First-principles data

crystal & space group & theory & maximum local moment m_max [μB] & μ_0M_s [T] & ferromagnetic stabilization energy relative to the lowest competing magnetic order [meV per magnetic atom] \\
\hline
NaTlRhMo₂O₃(PO₄)₃ & P2₁/m & r²SCAN+U & 0.44 & 0.00 & -69 \\